First-principles data

Crystal & System & Theory & Remark & Initial-state O 1s binding energy relative to the average for oxygen in the defect-free film [eV] & Change in the atom's initial-state O 1s binding energy on introducing the defect [eV] \\
\hline
amorphous InGaZnO4 of low density (5.53 g/cm³) & O atom (bonded to 1 In, 1 Ga and 1 Zn; 2.72 Å from the defect) at an O vacancy holding one H (charge +1; as H on metal; the missing O was bonded to 1 Ga and 2 Zn; nearest metals Zn at 2.1 Å, Ga at 2.2 Å, Zn at 2.5 Å, Zn at 3.3 Å and Ga at 3.8 Å) & r²SCAN & not checked against measurements; a learned potential made the glass; includes a lasting rearrangement of the glass; without the cell's charged background, about 0.2 eV higher per unit of positive charge; with the core hole its sign may differ & -0.58 & -0.11 \\